{"compound": "Al2MgTa", "space_group": "P4/mmm", "system": "(102) surface", "method": "r²SCAN", "work function φ [eV]": 4.13}